Calculated properties

## Al(OH)3 [P212121]
DFT-r2SCAN results
mean on-site interatomic force constant (IFC) for Al: 329 N/m
mean on-site interatomic force constant (IFC) for O: 422 N/m
mean on-site interatomic force constant (IFC) for H: 258 N/m

## tetragonal Ba4 Nb3 O10 [I4/mmm]
DFT-r2SCAN results
mean on-site interatomic force constant (IFC) for Ba: 99 N/m
mean on-site interatomic force constant (IFC) for Nb: 369 N/m
mean on-site interatomic force constant (IFC) for O: 152 N/m

## MoO3 [P63]
DFT-r2SCAN results
mean on-site interatomic force constant (IFC) for Mo: 704 N/m
mean on-site interatomic force constant (IFC) for O: 261 N/m

## wulfenite (PbMoO4)
DFT-r2SCAN results
mean on-site interatomic force constant (IFC) for Pb: 70 N/m
mean on-site interatomic force constant (IFC) for Mo: 897 N/m
mean on-site interatomic force constant (IFC) for O: 223 N/m

## tetragonal Cs3 F7 Ni1 [P4/mbm]
r2SCAN+U results
mean on-site interatomic force constant (IFC) for Cs: 35 N/m
mean on-site interatomic force constant (IFC) for Ni: 764 N/m
mean on-site interatomic force constant (IFC) for F: 127 N/m

## ErAl3(BO3)4 [R32]
DFT-r2SCAN results
mean on-site interatomic force constant (IFC) for Er: 212 N/m
mean on-site interatomic force constant (IFC) for Al: 323 N/m
mean on-site interatomic force constant (IFC) for B: 647 N/m
mean on-site interatomic force constant (IFC) for O: 383 N/m

## tetragonal Ge1 Te2 [I-42d]
r2SCAN+rVV10 results
mean on-site interatomic force constant (IFC) for Ge: 161 N/m
mean on-site interatomic force constant (IFC) for Te: 93 N/m

## orthorhombic P2 Rb2 S6 [Immm]
r2SCAN+rVV10 results
mean on-site interatomic force constant (IFC) for Rb: 27 N/m
mean on-site interatomic force constant (IFC) for P: 383 N/m
mean on-site interatomic force constant (IFC) for S: 154 N/m

## cubic Hg1 Y1 [Pm-3m]
DFT-r2SCAN results
mean on-site interatomic force constant (IFC) for Y: 73 N/m
mean on-site interatomic force constant (IFC) for Hg: 40 N/m

## rhombohedral Bi1 La3 S6 [R-3]
r2SCAN+rVV10 results
mean on-site interatomic force constant (IFC) for La: 121 N/m
mean on-site interatomic force constant (IFC) for Bi: 111 N/m
mean on-site interatomic force constant (IFC) for S: 87 N/m

## G-phase Hf6Co16Si7
DFT-r2SCAN results
mean on-site interatomic force constant (IFC) for Hf: 178 N/m
mean on-site interatomic force constant (IFC) for Co: 208 N/m
mean on-site interatomic force constant (IFC) for Si: 200 N/m

## half-Heusler NbCoGe
DFT-r2SCAN results
mean on-site interatomic force constant (IFC) for Nb: 254 N/m
mean on-site interatomic force constant (IFC) for Co: 230 N/m
mean on-site interatomic force constant (IFC) for Ge: 189 N/m

## trigonal Mn1 O5 Zn4 [P3m1]
r2SCAN+U results
mean on-site interatomic force constant (IFC) for Zn: 172 N/m
mean on-site interatomic force constant (IFC) for Mn: 176 N/m
mean on-site interatomic force constant (IFC) for O: 196 N/m

## C1b MnNiSb
DFT-r2SCAN results
mean on-site interatomic force constant (IFC) for Mn: 100 N/m
mean on-site interatomic force constant (IFC) for Ni: 143 N/m
mean on-site interatomic force constant (IFC) for Sb: 161 N/m

## SmCrS3 [Pnma]
DFT-r2SCAN results
mean on-site interatomic force constant (IFC) for Sm: 112 N/m
mean on-site interatomic force constant (IFC) for Cr: 180 N/m
mean on-site interatomic force constant (IFC) for S: 131 N/m

## monoclinic Al1 Cu1 Fe1 O4 [P21]
r2SCAN+U results
mean on-site interatomic force constant (IFC) for Cu: 206 N/m
mean on-site interatomic force constant (IFC) for Fe: 305 N/m
mean on-site interatomic force constant (IFC) for Al: 293 N/m
mean on-site interatomic force constant (IFC) for O: 227 N/m